First-principles data

Q: What does LAK on r²SCAN geometries give for a Zn atom (bonded to 4 O; to 3 O without the defect; 3.80 Å from the defect) at an O vacancy holding two H (charge 0; as two H on metals; the missing O was bonded to 1 In, 1 Ga and 1 Zn; nearest metals Ga at 1.7 Å, Zn at 1.8 Å, In at 2.7 Å, Zn at 2.8 Å and In at 3.5 Å) in amorphous InGaZnO4 of low density (5.24 g/cm³) (remark: such values missed their lab check; a learned potential made the glass)?
A: The quadrupole coupling C_Q of ⁶⁷Zn is 24.6 MHz.